Calculated properties

Au5Sn4 (I4/m), (101) surface, 11.3 Å film by HSE06 (remark: doubtful) -> density of states within about 0.2 eV of the Fermi level 0.265 states/eV per atom
Rh3Ru4 (0001) surface (P6_3/m), 10.7-Å-thick slab by PBEsol -> density of states within about 0.2 eV of the Fermi level 1.313 states/eV per atom
CuWTi (P4/nmm) by HSE06 -> density of states within about 0.2 eV of the Fermi level 0.393 states/eV per atom
Rh (Fm-3m), (001) surface, 5.7 Å film by LDA -> density of states within about 0.2 eV of the Fermi level 1.548 states/eV per atom
Zn2Mg3Sr4, thin (110)-oriented layer, thickness t ≈ 8 Å (ordered-cell indices), Ga substitution at the outermost Zn sites by r2SCAN -> density of states within about 0.2 eV of the Fermi level 0.997 states/eV per atom
Al2Co2Ti (100) surface (I4mm), 11.2-Å-thick slab by HSE06 -> density of states within about 0.2 eV of the Fermi level 0.262 states/eV per atom, spin polarisation near the Fermi level 35.69 %, largest spin moment on one atom 1.854 μB
Zr3C2 (R-3m), (11-20) surface, 8.3 Å film by PBEsol -> density of states within about 0.2 eV of the Fermi level 0.598 states/eV per atom
Zn4VTi (P4/mmm) by HSE06 -> density of states within about 0.2 eV of the Fermi level 0.403 states/eV per atom
VPtGa (I4mm) by r2SCAN+SOC -> density of states within about 0.2 eV of the Fermi level 0.749 states/eV per atom, mean Fermi velocity 2.437 10⁵ m/s
Pd6Ge2As (10-10) surface (P-62m), 5.9-Å-thick slab by rMS-RPBEl -> density of states within about 0.2 eV of the Fermi level 0.460 states/eV per atom
NiCu2O3 (010) surface (Pmmn), 4.7-Å-thick slab by LDA (remark: not the ground state) -> density of states within about 0.2 eV of the Fermi level 0.886 states/eV per atom, spin polarisation near the Fermi level 6.34 %
Pd2ZrBaSb2 (10-10) surface (P-3m1), 11.8-Å-thick slab by LDA -> density of states within about 0.2 eV of the Fermi level 0.520 states/eV per atom
AlCr4V, thin (101)-oriented layer, t ≈ 8 Å, outermost Cr atoms replaced with Fe by WC (remark: doubtful) -> density of states within about 0.2 eV of the Fermi level 0.931 states/eV per atom, spin polarisation near the Fermi level -4.39 %, largest spin moment on one atom 2.357 μB
Ti3ZrN2 (Amm2) by r2SCAN+SOC -> density of states within about 0.2 eV of the Fermi level 0.455 states/eV per atom
Pd2LaBaSb2 (11-20) surface (P-3m1), 4.6-Å-thick slab by HSE06 -> density of states within about 0.2 eV of the Fermi level 0.935 states/eV per atom
Ce2Fe2O3S2 (I4/mmm) by PBEsol -> density of states within about 0.2 eV of the Fermi level 1.393 states/eV per atom, spin polarisation near the Fermi level -58.70 %, largest spin moment on one atom 2.416 μB